Simulation summary

DFT (r2SCAN) predicts that MgIrNbO6 [P42nm] has a volume of 11.1 Å³ per atom.
DFT (r2SCAN) gives Pt3PdTi2 [Cmmm] a quadrupole coupling size (Pd) of 71.2 MHz and a highest NQR line (Pd) of 20.6 MHz.
r²SCAN+rVV10 gives MnMoS4 (manganese tetrathiomolybdate) [P-6m2] a nearest neighbours (Mn–S) of 2.32 Å and a nearest neighbours (Mo–S) of 2.41 Å.
r²SCAN shifted to the HSE06 gap predicts that PuInCuS3 [Cmcm] has a calculated onset above band gap of 0.69 eV, an onset of direct absorption at 10 per μm of 1.41 eV, a direct absorption at 589 nm of 24 per μm and an efficiency of an ideal solar cell 0.5 μm thick by direct absorption of 10.8 %.
DFT (r2SCAN) predicts that Ga3CuSr2 [Fmmm] has an elastic constant (C44) of 31.9 GPa, an elastic constant (C55) of 28.3 GPa and an elastic constant (C66) of 30.0 GPa.
DFT (r2SCAN) predicts that SrMg4Ag [Pmma] has a width of hyperbolic range of 0.00 eV and a mean interband ε2 from 800 to 2500 nm of 36.
r²SCAN+rVV10 shifted to the HSE06 gap gives EuNO5H2 [P21] a refractive index at 589 nm (nearly perpendicular to the bc plane) of 1.72, a refractive index at 589 nm (along b) of 1.82 and a refractive index at 589 nm (at 5° from c) of 1.84.
DFT (r2SCAN) gives V3Cr2Al [P4/mmm] a nearest neighbours (V–Cr) of 2.51 Å and a nearest neighbours (V–Al) of 2.68 Å.
DFT (r2SCAN) predicts that GaZn5Ni4 [C2/m] has a mean Bader charge (Ni) of -0.31 e, a mean Bader charge (Zn) of 0.19 e and a mean Bader charge (Ga) of 0.30 e.
r²SCAN+rVV10 predicts that Cu3GeTe4 [I-42m] has a shear modulus of 21.7 GPa, a Young's modulus of 58.3 GPa, a Poisson ratio of 0.34, a density of 6.23 g/cm³, a hydrostatic bulk modulus of 61.4 GPa and a universal anisotropy index of 0.78.
DFT (r2SCAN) gives Sn2GaTa5 [I4/mcm] an electrons per atom (filled shells, Ta 5d) of 4.1, a band centre from the Fermi level (filled shells, Ta 5d) of -2.26 eV, an electrons per atom (filled shells, Ga 4s) of 1.0, a band centre from the Fermi level (filled shells, Ga 4s) of -7.62 eV, an electrons per atom (filled shells, Ga 4p) of 2.5 and a band centre from the Fermi level (filled shells, Ga 4p) of -3.66 eV.
DFT (r2SCAN) gives Co3Ta2Se8 [Pbam] a formation energy of -0.58 eV per atom.